Computed values

Task: estimate the r²SCAN result for Ag4Al3Ga2 (space group #156).
Answer: average net Bader charge per Ag atom -0.41 e, average net Bader charge per Ga atom -0.19 e and average net Bader charge per Al atom 0.67 e

Task: estimate the r²SCAN result for B2Li3O6Sc (space group #14).
Answer: average net Bader charge per Li atom 0.90 e, average net Bader charge per Sc atom 2.16 e, average net Bader charge per B atom 2.41 e and average net Bader charge per O atom -1.61 e

Task: estimate the r²SCAN result for Ir2LaSbSn (space group #129).
Answer: average net Bader charge per La atom 1.64 e, average net Bader charge per Ir atom -1.25 e, average net Bader charge per Sn atom 0.47 e and average net Bader charge per Sb atom 0.38 e

Q: What does r2SCAN+U+rVV10 give for Cl3HMn (space group #2)?
A: The average net Bader charge per Mn atom is 1.45 e, the average net Bader charge per H atom is 0.39 e and the average net Bader charge per Cl atom is -0.61 e.

Task: estimate the r²SCAN result for In8Sn3 (space group C2/m).
Answer: average net Bader charge per In atom 0.06 e and average net Bader charge per Sn atom -0.16 e

Q: What does r²SCAN give for Sc4NiRh2Zn (space group R-3m)?
A: The average net Bader charge per Sc atom is 1.53 e, the average net Bader charge per Ni atom is -1.29 e, the average net Bader charge per Rh atom is -1.98 e and the average net Bader charge per Zn atom is -0.87 e.

Q: What does r2SCAN+rVV10 give for BeRbScTe3 (space group #63)?
A: The average net Bader charge per Rb atom is 0.80 e, the average net Bader charge per Be atom is 1.53 e, the average net Bader charge per Sc atom is 1.71 e and the average net Bader charge per Te atom is -1.35 e.

Q: What does r²SCAN give for CaNiZn (space group #62)?
A: The average net Bader charge per Ca atom is 1.32 e, the average net Bader charge per Ni atom is -0.88 e and the average net Bader charge per Zn atom is -0.43 e.